Formula  Symmetry  System  Method  Volume [Å³/atom]
EuAuAs (europium gold arsenide)  P6<sub>3</sub>/mmc  -  PBEsol  22.4
Ca<sub>2</sub>Mg<sub>4</sub>Se<sub>3</sub>S<sub>3</sub>  P2/m  1 + 1 superlattice  r²SCAN  20.8